DFT results

[r2SCAN meta-GGA] tetragonal GaInS₄Zn (I-4): electron effective mass = 0.22 m_e
[PBEsol+D3(BJ)] trigonal KSTl (P3m1): electron effective mass = 0.26 m_e
[GLLB-SC] SrSn2Te3 (P-3m1): electron effective mass = 0.20 m_e
[r²SCAN-L] trigonal AlN₆Sc₄Y (P-3m1) (remark: doubtful: the gap is so narrow that the bands may be inverted): electron effective mass = 0.27 m_e
[TASK] orthorhombic MgMoO₄ (Cmcm) (remark: doubtful): electron effective mass = 3.41 m_e
[DFT-LDA] rhombohedral O₂RbRh (R-3m) (remark: doubtful): electron effective mass = 0.98 m_e
[PBEsol+D3(BJ)] orthorhombic ordered Cs₀.₅Rb₀.₅Li₂As (Pmm2): electron effective mass = 0.22 m_e
[HSE12s] BaSrAl4S4Se4 (C222) (remark: doubtful): electron effective mass = 0.44 m_e
[DFT-LDA] tetragonal H₅InRb₂ (I4mm): electron effective mass = 0.71 m_e
[r²SCAN+SOC] tetragonal GeMgS₄Tl₂ (I-42m): electron effective mass = 0.34 m_e
[DFT-LDA] orthorhombic ordered K₀.₂₅Na₀.₇₅CN (Fmm2): electron effective mass = 2.06 m_e
[SOGGA11] orthorhombic ordered Cd₀.₂Hg₀.₈S₀.₂Te₀.₈ (Imm2) (remark: doubtful: the gap is so narrow that the bands may be inverted): electron effective mass = 0.04 m_e
[GGA-PBEsol] Sc3In3YN7 (R3m): electron effective mass = 0.67 m_e
[r2SCAN meta-GGA] tetragonal O₅SW₂ (P4mm) (remark: doubtful): electron effective mass = 0.31 m_e
[HISS] tetragonal ordered Sn₀.₅Si₀.₂₅Ge₀.₂₅O₂ (I-4m2): electron effective mass = 0.30 m_e
[rMGGAC] Li3TaSe4 (P-43m): electron effective mass = 1.74 m_e